Simulation summary

FeNb2V3 (R-3m, #166)
functional: SevenNet-l3i5 (machine-learned potential)
VRH shear modulus G: 31.44 GPa
E_Hill: 89.15 GPa
elastic modulus C11: 254.2 GPa
elastic modulus C12: 164.8 GPa
elastic modulus C13: 148.1 GPa
elastic modulus C33: 210.4 GPa

ordered CdS0.2Se0.2Te0.6 (R3m, #160)
functional: Stillinger-Weber (force field)
VRH shear modulus G: 24.21 GPa
E_Hill: 62.08 GPa
elastic modulus C11: 81.33 GPa
elastic modulus C12: 31.53 GPa
elastic modulus C13: 28.88 GPa
elastic modulus C33: 86.63 GPa

CdSn4Se5 (I4/m)
functional: DFT-PBEsol
VRH shear modulus G: 24.99 GPa
E_Hill: 65.16 GPa
elastic modulus C11: 114.1 GPa
elastic modulus C12: 40.91 GPa
elastic modulus C13: 15.07 GPa
elastic modulus C33: 128.3 GPa

In2SSn (I-42d, #122)
functional: PET-OMat-S (machine-learned potential)
VRH shear modulus G: 14.59 GPa
E_Hill: 38.46 GPa
elastic modulus C11: 46.10 GPa
elastic modulus C12: 30.63 GPa
elastic modulus C13: 28.48 GPa
elastic modulus C33: 49.37 GPa